Simulation summary

formula; case; method; remark; O K-edge absorption onset at a cross section of 0.25 Mb [eV]; O K-edge XAS centroid (528–548 eV) [eV]; oxygen K-edge absorption peak energy (1st of 3 peaks) [eV]; O K-edge photoabsorption peak location (no. 2 of 3) [eV]; O K-edge XANES peak position (peak 3 of 3) [eV]
amorphous InGaZnO₄ quenched at 3 K/ps; O atom (neighbours Ga at 1.85 Å (which has 4 O), Ga at 1.88 Å (5 O), Zn at 1.94 Å (4 O)), defect-free, melt-quenched sample 1, broadened by 1 eV, energy scale aligned to the experimental peak of ZnO; r²SCAN with half a core hole; "such values missed their lab check; a learned potential made the glass"; 532.91; 538.88; 535.6; 539.7; 544.5